Crystal, Space group, System, Method, Remark, Result
LiMgCuSn, "F-43m, no. 216", using the LiMgPtSn cell parameters, HISS, -, "near-Fermi-level density of states (DOS, window half-width ≈ 0.2 eV) 0.128 states/eV per atom"
SnGeSi, "P-3m1, no. 164", (0001) plane strained biaxially by +4.5%, r2SCAN, -, "near-Fermi-level density of states (DOS, window half-width ≈ 0.2 eV) 0.056 states/eV per atom; strain-induced change in total energy 43.04 meV per atom; average in-plane stress (tensile positive) 5.591 GPa"
MoPt3, P4/mmm, -, AM05, -, "near-Fermi-level density of states (DOS, window half-width ≈ 0.2 eV) 0.775 states/eV per atom; average Fermi velocity 5.233 10⁵ m/s"
Al3BN2P2, "P3m1, no. 156", -, PBEsol, -, "near-Fermi-level density of states (DOS, window half-width ≈ 0.2 eV) 0.075 states/eV per atom"
OsOBr2, "Immm, no. 71", using the OsOCl2 cell parameters, r2SCAN+rVV10, -, "near-Fermi-level density of states (DOS, window half-width ≈ 0.2 eV) 0.226 states/eV per atom; average Fermi velocity 7.939 10⁵ m/s"
BaAgZn2, "R3m, no. 160", -, HSE06, -, "near-Fermi-level density of states (DOS, window half-width ≈ 0.2 eV) 0.475 states/eV per atom; average Fermi velocity 6.800 10⁵ m/s"
Ta2MoSe4Te2, P3m1, -1.2% uniaxial strain along [11-20], rVV10, -, "near-Fermi-level density of states (DOS, window half-width ≈ 0.2 eV) 0.722 states/eV per atom; strain-induced change in total energy 1.229 meV per atom; stress along the uniaxial loading direction (positive for tension) -1.408 GPa"
Ti2Pt, "I4/mmm, no. 139", -, LDA+SOC, -, "near-Fermi-level density of states (DOS, window half-width ≈ 0.2 eV) 0.628 states/eV per atom; average Fermi velocity 4.301 10⁵ m/s"
L12 MnNi3, "Pm-3m, no. 221", "+2% strain along [001], no Poisson relaxation", HISS, "doubtful: the run may have ended in a false, metastable or unconverged electronic or spin state", "near-Fermi-level density of states (DOS, window half-width ≈ 0.2 eV) 0.345 states/eV per atom; near-EF spin polarization -33.33 %; strain-induced change in total energy 1.180 meV per atom; stress along the uniaxial loading direction (positive for tension) 2.244 GPa"
Lu5In, "P4/mmm, no. 123", using the Y5In cell parameters, vdW-DF2, -, "near-Fermi-level density of states (DOS, window half-width ≈ 0.2 eV) 1.391 states/eV per atom"
Pb2CGe, "I-42d, no. 122", -, r2SCAN, -, "near-Fermi-level density of states (DOS, window half-width ≈ 0.2 eV) 0.085 states/eV per atom"
Ca2NiPd, "Fm-3m, no. 225", -, LDA, -, "near-Fermi-level density of states (DOS, window half-width ≈ 0.2 eV) 0.403 states/eV per atom; average Fermi velocity 4.213 10⁵ m/s; Voigt–Reuss–Hill shear modulus 21.26 GPa; VRH-averaged elastic modulus E 57.73 GPa; elastic tensor component C11 83.18 GPa; elastic tensor component C12 59.96 GPa"
Sc2Ru3Sn, "P-3m1, no. 164", -, LAK, -, "near-Fermi-level density of states (DOS, window half-width ≈ 0.2 eV) 0.644 states/eV per atom"
ordered Sc2Al0.5Ga0.5N, "P-6m2, no. 187", -, optB86b-vdW, -, "near-Fermi-level density of states (DOS, window half-width ≈ 0.2 eV) 0.554 states/eV per atom"
IrSb, P63/mmc, +2.4% uniaxial strain along [1-100], HSE06, -, "near-Fermi-level density of states (DOS, window half-width ≈ 0.2 eV) 0.355 states/eV per atom; average Fermi velocity 9.802 10⁵ m/s; strain-induced change in total energy 6.593 meV per atom; stress along the uniaxial loading direction (positive for tension) 4.189 GPa"
Ta3VW4, P4/mmm, -, PBEsol, -, "near-Fermi-level density of states (DOS, window half-width ≈ 0.2 eV) 0.727 states/eV per atom; Voigt–Reuss–Hill shear modulus 75.22 GPa; VRH-averaged elastic modulus E 206.0 GPa; elastic tensor component C11 387.4 GPa; elastic tensor component C12 191.7 GPa; elastic tensor component C13 202.0 GPa"
TaWSe2Te2, "P3m1, no. 156", -, HSE06, -, "near-Fermi-level density of states (DOS, window half-width ≈ 0.2 eV) 0.381 states/eV per atom"
LaAlPb, "I41md, no. 109", -, LDA, -, "near-Fermi-level density of states (DOS, window half-width ≈ 0.2 eV) 0.376 states/eV per atom"
W6MoSn, Pm-3, -, MS1, -, "near-Fermi-level density of states (DOS, window half-width ≈ 0.2 eV) 0.580 states/eV per atom"
Nb4GaSi, I422, on the lattice of Zr4GaSi, HSE06, -, "near-Fermi-level density of states (DOS, window half-width ≈ 0.2 eV) 0.596 states/eV per atom"
MoAl, "P4/mmm, no. 123", -, rMS-RPBEl, -, "near-Fermi-level density of states (DOS, window half-width ≈ 0.2 eV) 0.616 states/eV per atom; average Fermi velocity 7.158 10⁵ m/s"
CuPtAg4, "C2/m, no. 12", -, optB86b-vdW, -, "near-Fermi-level density of states (DOS, window half-width ≈ 0.2 eV) 0.315 states/eV per atom"
Rb4NbO4, "C2/m, no. 12", -, HSE06, -, "near-Fermi-level density of states (DOS, window half-width ≈ 0.2 eV) 0.516 states/eV per atom"
NbV2C2, "R-3m, no. 166", -, optB88-vdW, -, "near-Fermi-level density of states (DOS, window half-width ≈ 0.2 eV) 0.528 states/eV per atom"